Calculated properties

We ran DFT-HSE06 on β-OsP4 (remark: doubtful: it includes the strain energy of another functional's geometry) and found that its enthalpy of formation is -0.52 eV per atom.

When W2Ru2CuNi3 in Fmmm is calculated with DFT-PBEsol, the enthalpy of formation is 0.04 eV per atom.

When Zr2Sb in I4/mmm is calculated with optB86b-vdW (remark: doubtful: it includes the strain energy of another functional's geometry), the enthalpy of formation is -0.67 eV per atom.

We ran PET-MAD-S 1.6 (machine-learned potential) on LaY2Lu3N6 in C2/m and found that its enthalpy of formation is -1.96 eV per atom.

We ran DFT-HSE06 on PdNi2Au3Sn6 in P-3m1 (remark: doubtful: it includes the strain energy of another functional's geometry) and found that its enthalpy of formation is -0.29 eV per atom.

We ran DFT-r2SCAN on NiZrGeAs in P4/nmm and found that its enthalpy of formation is -0.74 eV per atom.

We ran DFT-r2SCAN on Sr3RuC4 in C2/m and found that its enthalpy of formation is -0.16 eV per atom.

We ran DFT-PBEsol on Y4ZnGa3 in Imm2 and found that its enthalpy of formation is -0.59 eV per atom.